First-principles data

formula	symmetry	case	theory	remark	maximum zone-center phonon frequency (no LO-TO splitting) [cm-1]
H4SnP2F2	C2/m	-3% biaxial strain in the (001) plane, other dimensions held	rVV10	without LO-TO splitting	2418